orthorhombic Ca2ZnIn3 [Pmm2]; r2SCAN; avg. Bader vol. (Ca) 15.2 Å3; avg. Bader vol. (Zn) 24.7 Å3; avg. Bader vol. (In) 32.5 Å3
monoclinic CaFe3O(PO4)3 [P21/m]; r2SCAN+U; avg. Bader vol. (Ca) 12.4 Å3; avg. Bader vol. (Fe) 8.1 Å3; avg. Bader vol. (P) 2.8 Å3; avg. Bader vol. (O) 15.0 Å3
rhombohedral Ca2MgPt3 [R-3m]; r2SCAN; avg. Bader vol. (Ca) 13.3 Å3; avg. Bader vol. (Mg) 5.8 Å3; avg. Bader vol. (Pt) 27.4 Å3
La2Ni3Ga4Al [P-4m2]; r2SCAN; avg. Bader vol. (La) 21.4 Å3; avg. Bader vol. (Ni) 16.8 Å3; avg. Bader vol. (Ga) 19.0 Å3; avg. Bader vol. (Al) 11.2 Å3
orthorhombic Sc2Se3 [Immm]; r2SCAN; avg. Bader vol. (Sc) 10.7 Å3; avg. Bader vol. (Se) 33.7 Å3
triclinic LiTiO2 [P-1]; r2SCAN+U; avg. Bader vol. (Li) 3.1 Å3; avg. Bader vol. (Ti) 7.9 Å3; avg. Bader vol. (O) 13.5 Å3
orthorhombic SrNiCu3 [Cmcm]; r2SCAN; avg. Bader vol. (Sr) 17.6 Å3; avg. Bader vol. (Ni) 14.7 Å3; avg. Bader vol. (Cu) 16.0 Å3
tetragonal MgPd2Al9 [I41/amd]; r2SCAN; avg. Bader vol. (Mg) 8.8 Å3; avg. Bader vol. (Pd) 30.6 Å3; avg. Bader vol. (Al) 14.6 Å3